DFT results

At the r²SCAN level, a neutral La vacancy (next to 3 Au and 10 Zn) in La2PtAuZn4 (space group Amm2) (32-atom cell) shows an electronic DOS in a window of about ±0.4 eV centered on the Fermi energy of 0.523 states/eV per atom.
At the HSE level, tin incorporated on the lead sublattice (site 2 of 4) in Mg3 Pb4 S3 Se4 (space group #160) (8.33% Sn) shows a calculated maximum gap around the Fermi energy of 0.708 eV and a calculated E_gap (HOMO-LUMO) of 0.708 eV.
At the DFT-LDA level, Ca2Pb2TeS3 (space group I4/mmm) (remark: doubtful: it includes the strain energy of another functional's geometry) shows a ΔEf of -1.3 eV per atom.
According to HISS, Ba1 In1 Pd1 Sn2 (100) (space group #107) (7.3 Å film) has a calculated electronic band gap of 0.0 eV.
At the r²SCAN level, molybdenum incorporated on the silicon sublattice (12-fold site) in Si2 Ti1 (space group #15) (1 in 20) shows a cell parameter a of 3.544 Å, a lattice constant b of 13.47 Å, a cell length c of 3.608 Å, a mean dopant–neighbour distance over the 12 closest atoms of 2.753 Å and a lattice volume change on a per-atom basis of 1.186 %.
At the HISS level, Ag1 K2 S4 V1 (010) (space group #70) (6.4 Å film) shows a calculated electronic band gap of 2.7 eV.
At the WC level, the (010) surface of Pb5SnTe6 (space group C2/m) (13.6 Å film) (remark: doubtful: it includes the strain energy of another functional's geometry) shows an E_surf of 0.4 J m⁻².
According to r²SCAN, a neutral scandium antisite on the magnesium site in Mg1 S4 Sc1 Ti1 (space group #74) (28-atom cell, from the pure elements) has an E_form of -0.7 eV.
At the GGA-PBEsol level, a neutral platinum vacancy in Ga2 In1 La1 Pt1 (space group #129) (30-atom cell, from the pure elements) shows an E_form of 1.7 eV.
At the HSE level, Pd4 Rh1 (10-11) (space group #166) (9.4 Å film) shows an electronic DOS in a window of about ±0.2 eV centered on the Fermi energy of 1.029 states/eV per atom.
At the r²SCAN level, a (11-20) film of LaAuCu2 (about 9 Å thick (on the ordered crystal's own axes), with Ag for the outermost Au) shows an electronic DOS in a window of about ±0.2 eV centered on the Fermi energy of 0.574 states/eV per atom.
At the GGA-PBEsol level, Al1 B1 In1 P3 (space group #8) shows a volume of 18 Å3/atom.
According to r²SCAN, arsenic incorporated on the selenium sublattice (site 1 of 3) in Cd7 Se3 Te4 (space group #160) (1 in 9) has a cell parameter a of 4.500 Å, a cell length c of 77.42 Å, a mean dopant–neighbour distance over the 4 closest atoms of 2.604 Å and a lattice volume change on a per-atom basis of -0.265 %.
Measurements on Br1 Tl1 (Pm-3m) find a density of 7.5 g/cm³ (298 K). According to HSE, Br1 Tl1 (space group #194) has a cell parameter a of 4.632 Å, a cell length c of 8.272 Å, a mass density of 6.144 g/cm^3, a mean NN distance of 3.380 Å and a shortest interatomic distance of 3.380 Å.
According to GGA-PBEsol, a neutral zirconium vacancy in Al4 C6 Hf2 Zr1 (space group #166) (52-atom cell) has an electronic DOS in a window of about ±0.4 eV centered on the Fermi energy of 0.269 states/eV per atom.
At the r²SCAN+rVV10 level, antimony incorporated on the magnesium sublattice in Mg4 N12 P6 S1 (space group #217) (1 in 8) shows a calculated maximum gap around the Fermi energy of 1.779 eV and a calculated E_gap (HOMO-LUMO) of 0.000 eV.